DFT results

| formula | space group | case | functional | remark | result |
|---|---|---|---|---|---|
| ordered CrBr0.5Cl2.5 | - | free-standing 2D crystal | PW91 | - | largest spin moment on one atom 3.029 μB |
| Mg2HfSnO6 | R3 | - | PBEsol | - | volume 11.2 Å³/atom |
| Ge2SiN4 | Pm | neutral nitrogen vacancy (V_{N}) (site 6 of 8), 28-atom supercell, elemental reference states | LDA | doubtful: it includes the strain energy of another functional's geometry | defect formation energy 3.39 eV |
| ScIn2AlO6 | R3 | Ge substituting for In (site 1 of 2), 25% Ge | HSE06 | - | calculated widest gap near the Fermi level 2.500 eV; calculated gap between filled and empty levels 0.609 eV; net spin moment of the cell 0.990 μB; largest spin moment on one atom 0.357 μB |
| ordered Mg0.75Zn0.25O | Pm-3m | zinc-site indium (In_{Zn}), 1/4 substitution | PBE | - | substitution energy 2.25 eV |
| TiSiC2 | R3m | neutral titanium vacancy (V_{Ti}), supercell size: 28 atoms | PBE | - | mean outward shift of the defect site's first shell of neighbours 0.076 Å; largest shift of a host atom 0.211 Å |
| magnesium zinc mercury telluride MgZnHgTe3 | Imm2 | (100) surface plane, 4.5 Å thick film | PBEsol | - | calculated band gap 1.73 eV |
| B2 ZnAu | - | neutral zinc-on-gold antisite defect (Zn_{Au}), 32-atom supercell, Au-rich conditions | r2SCAN | - | defect formation energy 0.93 eV |
| lutetium scandium tantalum oxide LuScTa2O8 | Cm | - | PBE | - | hole mass (harmonic mean over directions) 8.710 m_e; energy of mixing from LuTaO4 and ScTaO4 in the C2/m structure 8.010 meV/atom |
| HfZrSiN4 | I212121 | - | PBE | - | energy of formation -1.44 eV/atom |
| sodium vanadium bismuth oxide Na2VBiO6 | R3 | - | AM05 | doubtful | hole mass (harmonic mean over directions) 2.250 m_e |
| ordered Al0.5In0.5B3N4 | Cm | - | PET-OMat-S (machine-learned potential) | - | energy of formation -0.73 eV/atom |